We ran PET-MAD-S 1.6 (machine-learned potential) on BaFScSi (P4/nmm, No. 129) and found that its elastic constant C44 is 21.51 GPa, its Poisson's ratio (Hill average) is 0.269, its longitudinal speed of sound in a polycrystal is 4.601 km/s, its transverse speed of sound in a polycrystal is 2.586 km/s and its elastic Debye temperature is 291.1 K.
When Co2NiPdPt2 (P4mm, No. 99) is calculated with PBEsol+SOC, the density of states within about 0.2 eV of the Fermi level is 1.143 states/eV per atom, the largest spin moment on one atom is 1.874 μB and the largest orbital moment on one atom, in size is 0.093 μB.
We ran r²SCAN+rVV10 on Ir2NiPt (P4/mmm, No. 123) and found that its volume is 13 Å³/atom.
When BaWO3 (Pm-3m) is calculated with PBEsol, the density of states within about 0.4 eV of the Fermi level is 0.336 states/eV per atom.
We ran PET-OMat-S (machine-learned potential) on CuFe4Hf5 (P4/mmm, No. 123) (remark: without LO-TO splitting) and found that its highest zone-center phonon is 235 cm-1.
We ran r²SCAN+D4 on AgAuS (C2/c, No. 15) (remark: doubtful: it includes the strain energy of another functional's geometry) and found that its energy relative to the P21/m order is 6.636 meV/atom.
We ran HSE06+D3 on sulphur (C2/c, No. 15) (+1.5% shear deformation between [010] and [001]) and found that its calculated band gap is 2.9 eV. Experiment gives unstrained S (native sulfur, Fddd) a band gap of 2.6 eV (approximate).
When Ba5BiO2P (Cm, No. 8) is calculated with r2SCAN, the volume is 33 Å³/atom.
We ran r2SCAN on Ge2HfO8Si (Pmmm, No. 47) (in the Ge2TiSiO8 lattice) and found that its elastic Debye temperature is 657.4 K.
When PoSZr (Pnma, No. 62) is calculated with PET-MAD-S 1.6+D3(BJ) (machine-learned potential), the shear modulus (Hill average) is 13.87 GPa, the Young's modulus (Hill average) is 35.70 GPa and the Poisson's ratio (Hill average) is 0.286.
We ran optB86b-vdW on AgAuNi6 (P4/mmm, No. 123) (ferromagnetic configuration) (remark: doubtful: it includes the strain energy of another functional's geometry) and found that its formation energy is 0.1 eV/atom.
We ran PET-OMat-S (machine-learned potential) on Lu4FeZn3 (P4/mmm) and found that its shear modulus (Hill average) is 34.74 GPa, its Young's modulus (Hill average) is 87.91 GPa, its elastic constant C11 is 105.5 GPa, its elastic constant C12 is 34.85 GPa, its elastic constant C13 is 46.00 GPa and its elastic constant C33 is 97.03 GPa.
We ran r²SCAN-L on Cu2HgSeSiTe3 (Cm, No. 8) (Cm site ordering, fraction of unlike pairs = 50%) and found that its density of states within about 0.4 eV of the Fermi level is 0.301 states/eV per atom.
We ran MACE-MPA-0 (machine-learned potential) on Na2Se3Si (P21/c, No. 14) and found that its shear modulus (Hill average) is 9.49 GPa, its Young's modulus (Hill average) is 24.38 GPa, its Poisson's ratio (Hill average) is 0.284, its longitudinal speed of sound in a polycrystal is 3.115 km/s, its transverse speed of sound in a polycrystal is 1.710 km/s and its elastic Debye temperature is 190.3 K.
We ran Stillinger-Weber (force field) on Hg3SeTe2 (I-4m2, No. 119) (remark: without LO-TO splitting) and found that its highest zone-center phonon is 203 cm-1.
We ran SevenNet-l3i5 (machine-learned potential) on Hf3Zr3CoBi2 (P-62m) and found that its shear modulus (Hill average) is 31.81 GPa, its Young's modulus (Hill average) is 87.23 GPa, its elastic constant C11 is 160.1 GPa, its elastic constant C12 is 100.2 GPa, its elastic constant C13 is 97.30 GPa and its elastic constant C33 is 121.6 GPa.
When AlAuHfPd (F-43m, No. 216) is calculated with r2SCAN, the density of states within about 0.2 eV of the Fermi level is 0.413 states/eV per atom, the mean Fermi velocity is 6.389 10⁵ m/s, the shear modulus (Hill average) is 16.16 GPa, the Young's modulus (Hill average) is 46.95 GPa, the elastic constant C11 is 175.3 GPa and the elastic constant C12 is 158.8 GPa.
We ran MACE-MPA-0 (machine-learned potential) on Pd7In (I4/mmm) (-4.5% uniaxial strain along [001], other dimensions held) and found that its energy relative to the unstrained cell is 18.44 meV/atom and its uniaxial stress, positive in tension is -8.607 GPa.
We ran PBEsol+DMFT on CoY3Zn2 (P4/mmm, No. 123) (3 GPa) and found that its largest lasting moment of a d shell in the paramagnet is 0.459 μB, its largest instantaneous moment of a d shell is 1.491 μB and its mass enhancement of the quasiparticles is 1.401.
When MnCr4Al (F-43m) is calculated with LDA, the magnetic moment is 0.2 μB/atom.
When Ag5Pt3 (Cmmm, No. 65) is calculated with HSE06 (remark: doubtful: it includes the strain energy of another functional's geometry), the formation energy is 0.0 eV/atom.
When R-phase BFO (+3.6% shear deformation between [1-100] and [11-20]) is calculated with r²SCAN+rVV10, the electron effective mass is 4.09 m_e.
When NiReSn (P-43m, No. 215) (20 GPa) is calculated with PBEsol+DMFT, the largest lasting moment of a d shell in the paramagnet is 0.047 μB, the largest instantaneous moment of a d shell is 1.007 μB and the mass enhancement of the quasiparticles is 1.065.
When Ni4Pd3 (I4/mmm, No. 139) is calculated with r2SCAN, the density of states within about 0.2 eV of the Fermi level is 0.832 states/eV per atom, the spin polarisation near the Fermi level is -62.55 %, the shear modulus (Hill average) is 73.95 GPa, the Young's modulus (Hill average) is 197.1 GPa, the elastic constant C11 is 291.5 GPa and the elastic constant C12 is 126.5 GPa.
We ran r2SCAN on RhCu2Al4 (Cmmm) (+2% biaxial strain in the (001) plane) (remark: doubtful) and found that its energy relative to the unstrained cell is 9.522 meV/atom.
We ran PBEsol on MoFe2Pt3 (P4/mmm) (-1.6% biaxial strain in the (001) plane) and found that its magnetic moment is 1.1 μB/atom.
When PbS2Sn (Amm2, No. 38) (in the PbSnSe2 lattice) is calculated with LDA, the calculated band gap is 0.9 eV. Experiment gives unstrained PbS2Sn (Pnma) an optical gap of 1.05 eV.
When InNi3 (P63/mmc, No. 194) (8 GPa) is calculated with BEEF-vdW, the density of states within about 0.2 eV of the Fermi level is 1.080 states/eV per atom, the spin polarisation near the Fermi level is -40.46 % and the largest spin moment on one atom is 0.163 μB.
We ran SevenNet-l3i5 (machine-learned potential) on Al2NbRh2W (Imm2, No. 44) and found that its bulk modulus is 225 GPa.
We ran PET-OMat-S (machine-learned potential) on CoGeNi2 (P4/mmm, No. 123) (remark: without LO-TO splitting) and found that its highest zone-center phonon is 291 cm-1.
When Ga2InN6Sc3 (Amm2, No. 38) ((001) biaxial strain, ε = +1%) is calculated with PBEsol, the volume is 13 Å³/atom.
We ran DD-PBE0 on Cu3NbS3Se (R3m, No. 160) and found that its calculated smallest direct gap is 3.204 eV.